[r2SCAN+rVV10] Al–Ti–Sr–O glass (25.8 at.% Al, 7.6 at.% Ti, 6.4 at.% Sr and 60.2 at.% O) (remark: a learned potential made the glass): Cahill-Pohl minimum thermal conductivity at 300 K = 1.2 W/m-K, Cahill minimum lattice thermal conductivity κ_min at high temperature = 1.5 W/m-K, longitudinal sound velocity = 6.70 km s⁻¹, S-wave velocity = 3.60 km s⁻¹
[r2SCAN+rVV10] Hf30Zr3.3O66.7 glass (remark: a learned potential made the glass): Cahill-Pohl minimum thermal conductivity at 300 K = 0.93 W/m-K, Cahill minimum lattice thermal conductivity κ_min at high temperature = 1.0 W/m-K, longitudinal sound velocity = 4.80 km s⁻¹, S-wave velocity = 2.50 km s⁻¹
[r2SCAN+rVV10] SiC0.159N0.429 glass (density 2.537 g/cm³) (remark: a learned potential made the glass): Cahill-Pohl minimum thermal conductivity at 300 K = 1.3 W/m-K, Cahill minimum lattice thermal conductivity κ_min at high temperature = 1.7 W/m-K, longitudinal sound velocity = 8.42 km s⁻¹, S-wave velocity = 5.03 km s⁻¹
[r2SCAN+rVV10] amorphous As38Ge27Se35 (remark: a learned potential made the glass; its conductivities tend to be high): Cahill-Pohl minimum thermal conductivity at 300 K = 0.34 W/m-K, Cahill minimum lattice thermal conductivity κ_min at high temperature = 0.35 W/m-K, longitudinal sound velocity = 2.66 km s⁻¹, S-wave velocity = 1.49 km s⁻¹
[r2SCAN+rVV10] Zr–Ta–O glass (29.5 at.% Zr, 3.3 at.% Ta and 67.2 at.% O) (remark: a learned potential made the glass): Cahill-Pohl minimum thermal conductivity at 300 K = 1.0 W/m-K, Cahill minimum lattice thermal conductivity κ_min at high temperature = 1.2 W/m-K, longitudinal sound velocity = 5.63 km s⁻¹, S-wave velocity = 2.92 km s⁻¹
[r2SCAN+rVV10] BCN glass (atomic ratio B:C:N = 26:65:9, density 2.812 g/cm³) (remark: a learned potential made the glass): Cahill-Pohl minimum thermal conductivity at 300 K = 1.9 W/m-K, Cahill minimum lattice thermal conductivity κ_min at high temperature = 4.6 W/m-K, longitudinal sound velocity = 13.8 km s⁻¹, S-wave velocity = 8.16 km s⁻¹
[r2SCAN+rVV10] Al–Y–Si–O glass (21 at.% Al, 12 at.% Y, 5.8 at.% Si and 61.2 at.% O) (remark: a learned potential made the glass): Cahill-Pohl minimum thermal conductivity at 300 K = 1.2 W/m-K, Cahill minimum lattice thermal conductivity κ_min at high temperature = 1.4 W/m-K, longitudinal sound velocity = 6.55 km s⁻¹, S-wave velocity = 3.57 km s⁻¹
[r2SCAN+rVV10] amorphous Hf82Al18 oxynitride with 14% N (remark: a learned potential made the glass): Cahill-Pohl minimum thermal conductivity at 300 K = 0.98 W/m-K, Cahill minimum lattice thermal conductivity κ_min at high temperature = 1.1 W/m-K, longitudinal sound velocity = 5.18 km s⁻¹, S-wave velocity = 2.71 km s⁻¹
[r2SCAN+rVV10] La–Ta–Ge–O glass (14.3 at.% La, 10.5 at.% Ta, 9.2 at.% Ge and 66 at.% O) (remark: a learned potential made the glass): Cahill-Pohl minimum thermal conductivity at 300 K = 0.76 W/m-K, Cahill minimum lattice thermal conductivity κ_min at high temperature = 0.82 W/m-K, longitudinal sound velocity = 4.30 km s⁻¹, S-wave velocity = 2.23 km s⁻¹
[r2SCAN+rVV10] BC:H glass (12 at.% B, 79 at.% C and 9 at.% H, density 2.801 g/cm³) (remark: a learned potential made the glass; the glass is under strong stress): Cahill-Pohl minimum thermal conductivity at 300 K = 1.9 W/m-K, Cahill minimum lattice thermal conductivity κ_min at high temperature = 5.1 W/m-K, longitudinal sound velocity = 14.5 km s⁻¹, S-wave velocity = 8.77 km s⁻¹
[r2SCAN+rVV10] amorphous Si66Zr22Ba12 oxynitride with 66% N (remark: a learned potential made the glass): Cahill-Pohl minimum thermal conductivity at 300 K = 1.2 W/m-K, Cahill minimum lattice thermal conductivity κ_min at high temperature = 1.4 W/m-K, longitudinal sound velocity = 6.62 km s⁻¹, S-wave velocity = 3.66 km s⁻¹
[r2SCAN+rVV10] C:H glass (59 at.% C and 41 at.% H, density 1.718 g/cm³) (remark: a learned potential made the glass): Cahill-Pohl minimum thermal conductivity at 300 K = 1.8 W/m-K, Cahill minimum lattice thermal conductivity κ_min at high temperature = 2.7 W/m-K, longitudinal sound velocity = 8.68 km s⁻¹, S-wave velocity = 4.77 km s⁻¹